First-principles data

LAK on r2SCAN geometries predicts that an In atom (bonded to 5 O; 3.45 Å from the defect) at interstitial H (charge -1; as H on metal; nearest metals Zn at 1.6 Å, Ga at 2.4 Å, Ga at 2.6 Å, Zn at 3.3 Å and Zn at 3.4 Å) in a-InGaZnO4 obtained at a quenching rate of 270 K ps⁻¹ (remark: such values missed their lab check, which had only other elements; a learned potential made the glass; usually not the lowest form at this charge; includes a lasting rearrangement of the glass) has a ¹¹⁵In NQCC (C_Q) of 334 MHz.